{"formula": "Li2ClI", "sg": "R-3m", "case": "-2.4% biaxial strain in the (10-10) plane", "xc": "DFT (LDA)", "remark": "without LO-TO splitting", "highest phonon wavenumber at q = 0 (without LO–TO splitting) [cm^-1]": 365}
{"formula": "Cd2HgS2Se", "sg": "P3m1", "xc": "Stillinger-Weber (force field)", "remark": "without LO-TO splitting", "highest phonon wavenumber at q = 0 (without LO–TO splitting) [cm^-1]": 366}